Simulation summary

crystal; space group; functional; E_f [eV per atom]
VLi2Br2Cl2; Cmmm, No. 65; r2SCAN+U; -1.69